When the reaction [C6H6N]* + WCl5 → Cl* + [C6H6N]WCl4 at a full inhibitor layer of aniline (bound by aniline → C6H6N* + ½ H2; 4.5 per nm²) on clean TiN(100) (1.78 nm² cell, gas at 10 Pa) is calculated with transition-state theory on optB88-vdW//r²SCAN+rVV10 (remark: not checked against measurements; from a constrained structure, not a true saddle; the top may be a constrained point on the way into the layer; with estimated vibrations), the base-10 logarithm of the reactive sticking coefficient, 400 °C is -15.3.